SrBiO2I (Cmcm, #63), -1% [100] uniaxial strain by GGA-PBEsol (remark: without LO-TO splitting) => ω_max(Γ) 523 1/cm
AgCu2Sb (F-43m, #216) by PET-OMat-S (machine-learned potential) (remark: without LO-TO splitting) => ω_max(Γ) 122 1/cm